First-principles data

Within r2SCAN, a thin (10-10)-oriented layer of TaNb2N3 (t_film ≈ 7 Å, surface ∥ parent {11-20}_hex, P replacing the outermost N) is found to have a workfunction of 4.2 eV.